Calculated properties

Calculations on chlorine replacing phosphorus in ZB InP (neutral, Cl relaxed off the site, like an interstitial beside a vacancy, 1e20 defects/cm³) with r2SCAN + T-matrix and Boltzmann transport (remark: this method missed its lab check; rough, as an atom is too loosely held to be harmonic) yield an average phonon-defect scattering rate at 0.5 THz due to force-constant changes only of 0.81 ns⁻¹, an average phonon-defect scattering rate at 1 THz due to force-constant changes only of 51 ns⁻¹, an average phonon-defect scattering rate at 1.5 THz due to force-constant changes only of 130 ns⁻¹, an average phonon-defect scattering rate at 2 THz due to force-constant changes only of 72 ns⁻¹ and an average phonon-defect scattering rate at 3 THz due to force-constant changes only of 66 ns⁻¹.
With DFT (r2SCAN), we obtain for interstitial Ga near the a-Al2O3/a-InGaZn4O7 interface (4.6 Å into the amorphous Al2O3 from interface 2, bonded to 4 O at charge +3, bonded to 1 O at charge +1) (remark: one site in one model; shallow levels aren't counted; includes a wider rearrangement of the stack; the defect moves or rebonds away from this site; its depth differs with its charge) a charge state stable throughout the band gap of amorphous InGaZn4O7 of 3 e.
Calculations on the reaction Zr* + 4 F* + CF3COOH(g) → ZrF3(CF3COO)(g) + HF(g) at the added Zr atom (originally bonded to 6 F) on β-ZrF4(100) with one added ZrF4 unit (1.54 nm² cell) with RPBE//r2SCAN+rVV10 (remark: r2SCAN+rVV10 missed its lab check on which materials etch) yield an overall reaction energy per atom removed of 0.26 eV.
Calculations on a defect pair of carbon replacing oxygen and interstitial copper in low quartz (SiO2) (in its lowest form at each charge) with DFT (r2SCAN) (remark: the supercell may bias an open shell's anisotropy; not checked against measurements) yield a lowest eigenvalue of the elastic dipole tensor in charge state 0 (positive for lattice expansion) of 2.6 eV, an intermediate eigenvalue of the elastic dipole tensor in charge state 0 (positive for lattice expansion) of 4.9 eV and a highest principal component of the elastic dipole tensor, P_max (charge state 0, positive for expansion of the host) of 10.3 eV.
Calculations on a defect pair of nitrogen replacing oxygen and tantalum replacing hafnium in ferroelectric orthorhombic HfO2 (charge +1, spin 1/2, on the O site with 3 Hf at a mean 2.10 Å, about C1 symmetry, nucleus: Ta with 1 N at 2.00 Å and 6 O at 2.02 to 2.15 Å, part of the defect, 2.0 Å from the atom with the most spin) with hybrid DFT (HSE06) (remark: transition-metal guests' couplings missed their lab check; the PAW potential made test molecules' isotropic parts too large; the electron may be partly the host's own; the isotropic part lacks core polarization; in a test radical the isotropic part was over 25% off the all-electron value) yield an isotropic hyperfine interaction parameter for tantalum-181 of -80.9 MHz.
With RPBE//rev-vdW-DF2, we obtain for SiCl4* dissociation into SiCl3* and Cl* on the Si-terminated (112) surface of tetragonal WSi2 with 2.4 preadsorbed O atoms per nm² (1.24 nm² cell) (remark: the layer rearranges into a lower form than its reference; the layer has a lower arrangement that the search missed; counts from the reactant's rearranged layer; the top may be too high, as its layer is in a higher form than the reactant's; the reactant is unbound in this method, so this means little) an activation energy from the adsorbed reactant of 1.12 eV.
Calculations on the first intermediate in H3PO4-induced Hf–O bond rupture in water for a Hf(OH)3–OHf(OH)3 cluster representing HfO2 (no further explicit waters, etchant at 1 mol/L, a path on which the metal first binds the new group; at this point: with the bond whole and a new group other than water on the metal) with B3LYP-D4/C-PCM yield a length of the Hf–O bond to the leaving group of 1.992 Å.
With DFT (r2SCAN), we obtain for a Ga atom (bonded to 4 O; 3.74 Å from the defect) at interstitial H (charge -1; as H on metal; nearest metals Zn at 1.7 Å, Zn at 1.7 Å, In at 3.2 Å, In at 3.2 Å and Zn at 3.5 Å) in amorphous In-Ga-Zn-O (In:Ga:Zn = 2:1:2) (remark: such values missed their lab check; a learned potential made the glass; usually not the lowest form at this charge) a C_Q (e²qQ/h) of ⁷¹Ga of 17.7 MHz and an asymmetry parameter η of the electric field gradient tensor of 0.31.